## Pd4GaAl3 (space group R3)
r²SCAN results
shear modulus: 68.7 GPa
Young's modulus: 181 GPa
Poisson ratio: 0.32
density: 8.27 g/cm³
hydrostatic bulk modulus: 163 GPa
universal anisotropy index: 0.03

## TaNbCrMn (space group P4mm)
r²SCAN results
shear modulus: 97.1 GPa
Young's modulus: 254 GPa
Poisson ratio: 0.31
density: 10.9 g/cm³
hydrostatic bulk modulus: 217 GPa
universal anisotropy index: 0.46

## Sc3ZrZn2 (space group P4/mmm)
r²SCAN results
shear modulus: 42.6 GPa
Young's modulus: 108 GPa
Poisson ratio: 0.27
density: 4.85 g/cm³
hydrostatic bulk modulus: 77.0 GPa
universal anisotropy index: 1.5

## Mg2FePt5 (space group Pbam)
r²SCAN results
shear modulus: 70.6 GPa
Young's modulus: 188 GPa
Poisson ratio: 0.33
density: 15 g/cm³
hydrostatic bulk modulus: 187 GPa
universal anisotropy index: 0.87

## Sc2NiGe2 (space group C2/m)
r²SCAN results
shear modulus: 66.4 GPa
Young's modulus: 167 GPa
Poisson ratio: 0.26
density: 5.75 g/cm³
hydrostatic bulk modulus: 114 GPa
universal anisotropy index: 0.04

## AgZn2GaSe4 (space group Pm)
r²SCAN results
shear modulus: 20.5 GPa
Young's modulus: 55.0 GPa
Poisson ratio: 0.34
density: 5.40 g/cm³
hydrostatic bulk modulus: 57.0 GPa
universal anisotropy index: 0.31

## NaCoInF6 (space group P-31c)
r2SCAN+U results
shear modulus: 21.8 GPa
Young's modulus: 56.3 GPa
Poisson ratio: 0.29
density: 4.23 g/cm³
hydrostatic bulk modulus: 37.6 GPa
universal anisotropy index: 0.90

## Na4UO2(CO3)3 (space group Cc)
r²SCAN results
shear modulus: 21.5 GPa
Young's modulus: 55.5 GPa
Poisson ratio: 0.29
density: 3.78 g/cm³
hydrostatic bulk modulus: 41.3 GPa
universal anisotropy index: 1.4
experiment: Na4UO2(CO3)3 (čejkaite): density = 3.67 g/cm³

## ErCo(CN)6 (space group P63/mmc)
r²SCAN results
shear modulus: 16.6 GPa
Young's modulus: 45.6 GPa
Poisson ratio: 0.37
density: 2.09 g/cm³
hydrostatic bulk modulus: 57.1 GPa
universal anisotropy index: 4.8

## NaFeMo2O8 (space group C2/c)
r2SCAN+U results
shear modulus: 21.2 GPa
Young's modulus: 53.8 GPa
Poisson ratio: 0.27
density: 3.73 g/cm³
hydrostatic bulk modulus: 33.5 GPa
universal anisotropy index: 1.1

## Y4Co4Ga (space group C2/m)
r²SCAN results
shear modulus: 27.9 GPa
Young's modulus: 75.0 GPa
Poisson ratio: 0.34
density: 6.21 g/cm³
hydrostatic bulk modulus: 77.9 GPa
universal anisotropy index: 0.36

## Ca3Ru2Ge4 (space group C2/m)
r²SCAN results
shear modulus: 38.4 GPa
Young's modulus: 98.0 GPa
Poisson ratio: 0.28
density: 5.46 g/cm³
hydrostatic bulk modulus: 71.8 GPa
universal anisotropy index: 0.88

## RuSn (space group Pm-3m)
r²SCAN results
shear modulus: 69.6 GPa
Young's modulus: 186 GPa
Poisson ratio: 0.34
density: 11.1 g/cm³
hydrostatic bulk modulus: 192 GPa
universal anisotropy index: 0.69

## SrScF5 (space group Immm)
r²SCAN results
shear modulus: 26.2 GPa
Young's modulus: 69.6 GPa
Poisson ratio: 0.33
density: 3.09 g/cm³
hydrostatic bulk modulus: 64.9 GPa
universal anisotropy index: 8.3

## Au2SnSb (space group P4/mmm)
r²SCAN results
shear modulus: 19.1 GPa
Young's modulus: 53.3 GPa
Poisson ratio: 0.40
density: 11.4 g/cm³
hydrostatic bulk modulus: 86.4 GPa
universal anisotropy index: 11

## MgTiCoIr (space group F-43m)
r²SCAN results
shear modulus: 77.7 GPa
Young's modulus: 200 GPa
Poisson ratio: 0.29
density: 9.60 g/cm³
hydrostatic bulk modulus: 159 GPa
universal anisotropy index: 0.22

## Y2Co3Ga9 (space group Cmcm)
r²SCAN results
shear modulus: 75.9 GPa
Young's modulus: 188 GPa
Poisson ratio: 0.24
density: 7.56 g/cm³
hydrostatic bulk modulus: 121 GPa
universal anisotropy index: 0.07

## Ca2Ni2Zn (space group Immm)
r²SCAN results
shear modulus: 30.3 GPa
Young's modulus: 78.6 GPa
Poisson ratio: 0.30
density: 4.62 g/cm³
hydrostatic bulk modulus: 63.7 GPa
universal anisotropy index: 0.41

## Sr2Ag2AsP (space group P-6m2)
r²SCAN results
shear modulus: 37.0 GPa
Young's modulus: 91.6 GPa
Poisson ratio: 0.24
density: 5.70 g/cm³
hydrostatic bulk modulus: 55.3 GPa
universal anisotropy index: 0.34

## KReO4 (space group I41/a)
r²SCAN results
shear modulus: 13.8 GPa
Young's modulus: 35.0 GPa
Poisson ratio: 0.27
density: 4.73 g/cm³
hydrostatic bulk modulus: 25.5 GPa
universal anisotropy index: 0.32
experiment: density = 4.68 g/cm³ (tetragonal), bulk modulus = 18 GPa

## ScMg3 (space group P4/mmm)
r²SCAN results
shear modulus: 23.3 GPa
Young's modulus: 59.4 GPa
Poisson ratio: 0.27
density: 2.13 g/cm³
hydrostatic bulk modulus: 43.7 GPa
universal anisotropy index: 5.1

## SrSn2Sb (space group P4/mmm)
r2SCAN+rVV10 results
shear modulus: 20.9 GPa
Young's modulus: 54.6 GPa
Poisson ratio: 0.31
density: 6.55 g/cm³
hydrostatic bulk modulus: 47.1 GPa
universal anisotropy index: 0.64

## Mg3Au2Ga3 (space group Cmcm)
r²SCAN results
shear modulus: 20.0 GPa
Young's modulus: 55.2 GPa
Poisson ratio: 0.38
density: 7.50 g/cm³
hydrostatic bulk modulus: 74.4 GPa
universal anisotropy index: 1.1

## Ba3Sr3Ca8 (space group C2/m)
r²SCAN results
shear modulus: 7.2 GPa
Young's modulus: 18.3 GPa
Poisson ratio: 0.27
density: 2.33 g/cm³
hydrostatic bulk modulus: 13.1 GPa
universal anisotropy index: 4.0

## Ag2TiTe3 (space group C2/m)
r2SCAN+rVV10 results
shear modulus: 18.3 GPa
Young's modulus: 48.0 GPa
Poisson ratio: 0.31
density: 6.84 g/cm³
hydrostatic bulk modulus: 41.1 GPa
universal anisotropy index: 1.0

## Sc4Cu2ZnGa (space group R-3m)
r²SCAN results
shear modulus: 44.1 GPa
Young's modulus: 114 GPa
Poisson ratio: 0.29
density: 5.15 g/cm³
hydrostatic bulk modulus: 89.8 GPa
universal anisotropy index: 1.2

## MnAl2TeO8 (space group Cmmm)
r2SCAN+U results
shear modulus: 138 GPa
Young's modulus: 342 GPa
Poisson ratio: 0.24
density: 5.25 g/cm³
hydrostatic bulk modulus: 212 GPa
universal anisotropy index: 1.3

## Sc7Ag2Te2 (space group Imm2)
r²SCAN results
shear modulus: 33.4 GPa
Young's modulus: 86.9 GPa
Poisson ratio: 0.30
density: 5.08 g/cm³
hydrostatic bulk modulus: 72.3 GPa
universal anisotropy index: 0.58

## DyPd2Ge (space group Pnma)
r²SCAN results
shear modulus: 46.3 GPa
Young's modulus: 124 GPa
Poisson ratio: 0.34
density: 10.3 g/cm³
hydrostatic bulk modulus: 129 GPa
universal anisotropy index: 0.20

## Sr4Ir3C5 (space group C2/m)
r²SCAN results
shear modulus: 30.1 GPa
Young's modulus: 80.5 GPa
Poisson ratio: 0.34
density: 7.15 g/cm³
hydrostatic bulk modulus: 81.9 GPa
universal anisotropy index: 3.5

## Nb2OsB2 (space group P4/mnc)
r²SCAN results
shear modulus: 168 GPa
Young's modulus: 425 GPa
Poisson ratio: 0.26
density: 11.1 g/cm³
hydrostatic bulk modulus: 300 GPa
universal anisotropy index: 0.24

## Co2(AsO4)Cl (space group P21/m)
r2SCAN+U results
shear modulus: 34.5 GPa
Young's modulus: 91.3 GPa
Poisson ratio: 0.32
density: 4.30 g/cm³
hydrostatic bulk modulus: 82.5 GPa
universal anisotropy index: 0.61